1. Ti2Se3(10-11) surface (R-3c), 10.3 Å film: HSE06 EA 4.81 eV
2. Y4CSn2(100) surface (I4/mmm), 4.7 Å film: HISS ionization potential 3.30 eV
3. fergusonite lutetium orthoniobate (C2/c), Pt_Lu defect, 1 in 4: HISS calculated width of the largest electronic gap close to E_F 2.872 eV, calculated energy gap between occupied and unoccupied states 2.872 eV, total spin moment per cell 1 μ_B, largest atomic spin magnetic moment 0.616 μ_B
4. Zr10AlSnSb4 (I422): r2SCAN formation energy from the elements -0.77 eV/atom
5. TiTaNb2N4(110) surface (P4mm), 8.6 Å film: HSE06 E_vac − E_F 2.80 eV
6. Mg14YSn (P-6m2), neutral v_Mg defect (next to 10 Mg and 2 Sn), 32-atom cell, from the pure elements: HSE06 (remark: doubtful: it includes the strain energy of another functional's geometry) formation energy E_f 0.82 eV
7. LiCuGa2Se4 (I-42m), Te_Se defect, 2.78% Te: HSE06 calculated width of the largest electronic gap close to E_F 1.519 eV, calculated energy gap between occupied and unoccupied states 1.519 eV
8. Ti3PdNi2(110) surface (P4/mmm), 7.9 Å film: rMS-RPBEl near-Fermi-level density of states (DOS, window half-width ≈ 0.2 eV) 1.140 states/eV per atom
9. ScAg2Zn (Cmcm): PBEsol mean atomic volume 17.2 Å3/atom
10. Pd2Se3(0001) surface (R-3c), 10.9 Å film: PBEsol E_vac − E_F 5.16 eV
11. Ru3AuAl4 (Pmmm), Ge substituting for Al (next to 6 Al and 8 Ru), 1 in 16: HSE06 ΔE_sub 0.94 eV
12. HfSnPtS6 (P312), 2D sheet, 2 layers: HSE06 ionization potential 7.14 eV
13. InAlS2 (Pnma), neutral Al_In defect, 32-atom cell, from the pure elements: HSE06 (remark: doubtful: it includes the strain energy of another functional's geometry) formation energy E_f 0.71 eV
14. Mg3CdZn2S6 (Cm), Bi substituting for Mg (site 1 of 3), 1 in 9: PBEsol+SOC (remark: doubtful: the moment doesn't fit the electron count, so bands are partly filled on this k-mesh) total spin moment per cell 0.900 μ_B, largest atomic spin magnetic moment 0.270 μ_B, maximum on-site orbital magnetic moment (absolute value) 0.098 μ_B
15. CrWN2(11-20) surface (R3m), 4.3 Å film: PBEsol (remark: not the ground state) magnetic moment per atom 0.07 μB per atom
16. cinnabar (mercuric sulfide) (P3221): rVV10 calculated width of the largest electronic gap close to E_F 1.162 eV, calculated energy gap between occupied and unoccupied states 1.162 eV [observed: band gap = 2.0 eV (red form)]
17. caesium hexafluorobromate(11-20) surface (R-3m), 8.6 Å film: PET-MAD-S 1.6 (machine-learned potential) E_surf 0.14 J/m2
18. AgHg2AlTe4 (I-42m), Zn_Hg defect, 1 in 8: PBEsol ΔE_sub -0.47 eV
19. neptunium phosphide (Fm-3m), Hf_Np defect, 1 in 16: PBEsol ΔE_sub -1.63 eV
20. Y5NiAu4 (P4/mmm), (101) surface, 10.3 Å film: HISS calculated bandgap energy 0.00 eV
21. AgAl2In3Se8 (P-4): WC mean atomic volume 26.3 Å3/atom
22. Y5SnTe4 (I4/m), neutral v_Y defect (next to 1 Sn and 5 Te), 30-atom cell: r2SCAN near-Fermi-level density of states (DOS, window half-width ≈ 0.4 eV) 0.372 states/eV per atom
23. Be3ZnCd2Se3Te3 (P31m), (10-10) surface, 18.3 Å film: revTPSS (remark: doubtful: it includes the strain energy of another functional's geometry) E_surf 0.26 J/m2
24. ZrIrSi(100) surface (Pnma), 13.0 Å film: HSE06 near-Fermi-level density of states (DOS, window half-width ≈ 0.2 eV) 0.485 states/eV per atom
25. V2W7(10-10) surface (P-3m1), 7.6 Å film: HSE06 E_vac − E_F 4.26 eV
26. SnPSe3 (P21/c), Bi_Se defect (site 2 of 3), 1 in 24: PET-OMAD-S (machine-learned potential) ΔE_sub 0.99 eV
27. trirutile Ta2VO6, Lu_Ta defect, 1 in 8: PBE0 (remark: not the ground state) calculated energy gap between occupied and unoccupied states 0.957 eV, total spin moment per cell 10 μ_B, largest atomic spin magnetic moment 2.222 μ_B
28. In3Al2N2P3(010) surface (Imm2), 7.7 Å film: TASK ionization potential 4.86 eV
29. V6MoAl (Pm-3), Sn_Al defect, 1 in 4: r²SCAN+D3(BJ)-ATM near-Fermi-level density of states (DOS, window half-width ≈ 0.4 eV) 0.965 states/eV per atom
30. Li2MgZnN2 (R3m): PBEsol mean atomic volume 9.9 Å3/atom
31. Nb5Mo4Co(110) surface (P4/mmm), 9.0 Å film: r2SCAN calculated bandgap energy 0.00 eV
32. LaZnPO (P4/nmm), (100) surface, 10.0 Å film: r2SCAN EA 2.74 eV